We ran r2SCAN on GaIn3Sb4 [Amm2, #38] (+1.2% uniaxial strain along [010]) and found that its volume per atom is 34 A^3/atom.

When SnZrO3 [P4mm, #99] is calculated with PBE, the volume per atom is 15 A^3/atom.